{"formula": "HoScB4", "sg": "Immm", "xc": "DFT (r2SCAN)", "density ρ [g/cc]": 6.36, "formation energy with respect to competing phases [meV per atom]": 32, "N(E_F) [per eV per atom]": 0.29}
{"formula": "pyrite-type RhS2", "xc": "DFT (r2SCAN)", "density ρ [g/cc]": 5.87, "formation energy with respect to competing phases [meV per atom]": 91, "E_coh [eV/atom]": 4.26, "N(E_F) [per eV per atom]": 0.55}
{"formula": "Ti2Al6SiC", "sg": "R-3m", "xc": "DFT (r2SCAN)", "density ρ [g/cc]": 3.25, "formation energy with respect to competing phases [meV per atom]": 209, "E_coh [eV/atom]": 4.52, "N(E_F) [per eV per atom]": 0.44}
{"formula": "BiTa3H2S6", "sg": "C2/m", "case": "nonmagnetic calculation", "xc": "optB86b-vdW", "density ρ [g/cc]": 7.28, "N(E_F) [per eV per atom]": 0.05}
{"formula": "LiAg3", "sg": "I4/mmm", "xc": "DFT (r2SCAN)", "density ρ [g/cc]": 8.28, "formation energy with respect to competing phases [meV per atom]": -5, "E_coh [eV/atom]": 2.66, "N(E_F) [per eV per atom]": 0.27}
{"formula": "U2Zr3Sn4", "sg": "P63/mcm", "xc": "DFT (r2SCAN)", "density ρ [g/cc]": 9.59, "formation energy with respect to competing phases [meV per atom]": 25, "E_coh [eV/atom]": 5.01, "N(E_F) [per eV per atom]": 0.87}
{"formula": "Pt2InS3", "sg": "P-3m1", "xc": "DFT (r2SCAN)", "density ρ [g/cc]": 8.53, "E_coh [eV/atom]": 4.30, "N(E_F) [per eV per atom]": 0.257}
{"formula": "TiRe", "sg": "Pm-3m", "xc": "DFT (r2SCAN)", "density ρ [g/cc]": 13.00, "formation energy with respect to competing phases [meV per atom]": 49, "E_coh [eV/atom]": 6.54, "N(E_F) [per eV per atom]": 0.71}
{"formula": "YGaC3", "sg": "P6/mmm", "xc": "DFT (r2SCAN)", "density ρ [g/cc]": 4.82, "formation energy with respect to competing phases [meV per atom]": 49, "E_coh [eV/atom]": 6.27, "N(E_F) [per eV per atom]": 0.14}
{"formula": "Cs3AsO4", "sg": "Fmm2", "xc": "DFT (r2SCAN)", "density ρ [g/cc]": 4.69, "E_coh [eV/atom]": 3.83}
{"formula": "HgCdO2", "sg": "C2/m", "xc": "optB86b-vdW", "density ρ [g/cc]": 8.86, "formation energy with respect to competing phases [meV per atom]": -13}
{"formula": "Pb2CuIn3S7", "sg": "P1", "case": "nonmagnetic calculation", "xc": "DFT (r2SCAN)", "density ρ [g/cc]": 6.00, "E_coh [eV/atom]": 3.52}
{"formula": "TlBeF3", "sg": "Cmc2_1", "xc": "DFT (r2SCAN)", "density ρ [g/cc]": 5.78, "formation energy with respect to competing phases [meV per atom]": -10, "E_coh [eV/atom]": 4.62}
{"formula": "CdSn3P8", "sg": "R-3", "xc": "DFT (PBEsol)", "density ρ [g/cc]": 4.79, "N(E_F) [per eV per atom]": 0.33}
{"formula": "KAgBr2", "sg": "R-3m", "xc": "optB86b-vdW", "density ρ [g/cc]": 4.45, "formation energy with respect to competing phases [meV per atom]": 33}
{"formula": "CaPb2As2", "sg": "P-3m1", "xc": "r2SCAN+rVV10", "density ρ [g/cc]": 6.92, "formation energy with respect to competing phases [meV per atom]": 8, "E_coh [eV/atom]": 3.55, "N(E_F) [per eV per atom]": 0.02}
{"formula": "IrB", "sg": "P6_3/mmc", "xc": "DFT (r2SCAN)", "density ρ [g/cc]": 16.18, "E_coh [eV/atom]": 6.88, "N(E_F) [per eV per atom]": 0.14}
{"formula": "ThPt", "sg": "Pm-3m", "xc": "DFT (r2SCAN)", "density ρ [g/cc]": 14.90, "E_coh [eV/atom]": 6.83, "N(E_F) [per eV per atom]": 1.038}
{"formula": "CuAu-type NaBi", "xc": "r2SCAN+rVV10", "density ρ [g/cc]": 6.95, "E_coh [eV/atom]": 2.23, "N(E_F) [per eV per atom]": 0.324, "expt.": "density = 6.65 g/cm³ (X-ray)"}
{"formula": "MgAl2SnAs4", "sg": "I-4", "xc": "DFT (r2SCAN)", "density ρ [g/cc]": 4.12, "formation energy with respect to competing phases [meV per atom]": 12, "E_coh [eV/atom]": 3.46}
{"formula": "Y2Au2Tl", "sg": "P4/mbm", "xc": "DFT (r2SCAN)", "density ρ [g/cc]": 10.87, "formation energy with respect to competing phases [meV per atom]": -36, "E_coh [eV/atom]": 4.26, "N(E_F) [per eV per atom]": 0.60}
{"formula": "GaAlSb2", "sg": "Pmc2_1", "xc": "r2SCAN+rVV10", "density ρ [g/cc]": 4.90, "formation energy with respect to competing phases [meV per atom]": 12, "E_coh [eV/atom]": 3.30}
{"formula": "NaLiCrO4", "sg": "Cmcm", "xc": "DFT (r2SCAN)", "density ρ [g/cc]": 2.88, "E_coh [eV/atom]": 4.58}
{"formula": "Ag3CuCl4", "sg": "P-43m", "xc": "DFT (r2SCAN)", "density ρ [g/cc]": 4.44}